First-principles data

Na3TiCl7 [Cm, No. 8] by r²SCAN+rVV10 => electron density of states mass 7.0 m_e, effective density of conduction states at 300 K 4.7e+20 per cm³, distance to the next conduction band 0.01 eV, hole mass 2.1 m_e, hole density of states mass 6.7 m_e, effective density of valence states at 300 K 4.4e+20 per cm³